DFT results

cubic ZnTe [F4̄3m, #216], O substituting for Te, neutral, O relaxed off-center, defect concentration 1 × 10²⁰ cm⁻³ by PBEsol (partly with r²SCAN force constants) + T-matrix and Boltzmann transport (remark: the same calculation in r2SCAN missed its lab check) → mean phonon-defect scattering rate τ⁻¹ at 0.5 THz from the mass perturbation VM alone 0.069 ns⁻¹, mean phonon-defect scattering rate τ⁻¹ at 1 THz from the mass perturbation VM alone 1.3 ns⁻¹, mean phonon-defect scattering rate τ⁻¹ at 1.5 THz from the mass perturbation VM alone 9.3 ns⁻¹, mean phonon-defect scattering rate τ⁻¹ at 2 THz from the mass perturbation VM alone 31 ns⁻¹
4H-SiC [P63mc], W on Si's site, 4H polytype, quasi-cubic (k) Si site, charge +1, 1 unpaired electron, no free-carrier scattering, 1e20 defects/cm³ by r²SCAN + T-matrix and Boltzmann transport (remark: this method missed its lab check on dopants that give free carriers; leaves out scattering by the defect's spin or reorientation; rough, as its electronic state depends on the k-points) → mean phonon-defect scattering rate τ⁻¹ at 2 THz from the mass perturbation VM alone 3.5 ns⁻¹, mean phonon-defect scattering rate τ⁻¹ at 3 THz from the mass perturbation VM alone 40 ns⁻¹, mean phonon-defect scattering rate τ⁻¹ at 4 THz from the mass perturbation VM alone 600 ns⁻¹, mean phonon-defect scattering rate τ⁻¹ at 6 THz from the mass perturbation VM alone 140 ns⁻¹, mean phonon-defect scattering rate τ⁻¹ at 8 THz from the mass perturbation VM alone 62 ns⁻¹, mean phonon-defect scattering rate τ⁻¹ at 12 THz from the mass perturbation VM alone 67 ns⁻¹
alpha-Ga₂O₃ [R3̄c, #167], Mn substituting for Ga, defect charge +1, spin moment 3 μB, concentration 1·10²⁰ cm⁻³, neglecting scattering by free electrons and holes by PBEsol (partly with r²SCAN force constants) + T-matrix and Boltzmann transport (remark: the same calculation in r2SCAN missed its lab check on dopants that give free carriers; leaves out scattering by the defect's spin or reorientation) → mean phonon-defect scattering rate τ⁻¹ at 1.5 THz from the mass perturbation VM alone 0.013 ns⁻¹, mean phonon-defect scattering rate τ⁻¹ at 2 THz from the mass perturbation VM alone 0.044 ns⁻¹, mean phonon-defect scattering rate τ⁻¹ at 3 THz from the mass perturbation VM alone 0.31 ns⁻¹, mean phonon-defect scattering rate τ⁻¹ at 4 THz from the mass perturbation VM alone 2.2 ns⁻¹, mean phonon-defect scattering rate τ⁻¹ at 6 THz from the mass perturbation VM alone 5.1 ns⁻¹, mean phonon-defect scattering rate τ⁻¹ at 8 THz from the mass perturbation VM alone 6.9 ns⁻¹
bixbyite In2O3 [Ia-3], Ca on In's site, C2-symmetric In site, charge +1, no free-carrier scattering, 1e20 defects/cm³ by r²SCAN + T-matrix and Boltzmann transport (remark: this method missed its lab check on dopants that give free carriers) → mean phonon-defect scattering rate τ⁻¹ at 0.5 THz from the mass perturbation VM alone 0.0065 ns⁻¹, mean phonon-defect scattering rate τ⁻¹ at 1 THz from the mass perturbation VM alone 0.098 ns⁻¹, mean phonon-defect scattering rate τ⁻¹ at 1.5 THz from the mass perturbation VM alone 0.48 ns⁻¹, mean phonon-defect scattering rate τ⁻¹ at 2 THz from the mass perturbation VM alone 1.5 ns⁻¹, mean phonon-defect scattering rate τ⁻¹ at 3 THz from the mass perturbation VM alone 7.4 ns⁻¹, mean phonon-defect scattering rate τ⁻¹ at 4 THz from the mass perturbation VM alone 28 ns⁻¹
rhombohedral ZnInGaO₄ [R3m, #160], Er substituting for Ga, ordered cell, neutral defect density 1e20 cm⁻³ by PBEsol (partly with r²SCAN force constants) + T-matrix and Boltzmann transport (remark: the same calculation in r2SCAN missed its lab check; the real, disordered material conducts heat much less well) → mean phonon-defect scattering rate τ⁻¹ at 1.5 THz from the mass perturbation VM alone 1.6 ns⁻¹, mean phonon-defect scattering rate τ⁻¹ at 4 THz from the mass perturbation VM alone 38 ns⁻¹
zinc blende ZnSe [F4̄3m, #216], P substituting for Zn, N_defect = 1e20 cm^-3, charge state +1, free-carrier scattering omitted by HSE06 (partly with r²SCAN force constants) + T-matrix and Boltzmann transport (remark: the same calculation in r2SCAN missed its lab check on dopants that give free carriers; from a small supercell, whose images affect the defect strongly; rough, as an atom is too loosely held to be harmonic) → mean phonon-defect scattering rate τ⁻¹ at 0.5 THz from the mass perturbation VM alone 0.0051 ns⁻¹, mean phonon-defect scattering rate τ⁻¹ at 1 THz from the mass perturbation VM alone 0.10 ns⁻¹, mean phonon-defect scattering rate τ⁻¹ at 1.5 THz from the mass perturbation VM alone 0.81 ns⁻¹, mean phonon-defect scattering rate τ⁻¹ at 2 THz from the mass perturbation VM alone 5.4 ns⁻¹, mean phonon-defect scattering rate τ⁻¹ at 3 THz from the mass perturbation VM alone 34 ns⁻¹